With RPBE, we obtain for NbP (P6_3/mmc) (wurtzite input cell) a relative energy E_rel (reference: I41md structure) of 418.1 meV atom⁻¹. With PW91, we obtain for NbAs (P6_3mc) (remark: doubtful: it includes the strain energy of another functional's geometry) a relative energy E_rel (reference: I41md structure) of 765.0 meV atom⁻¹.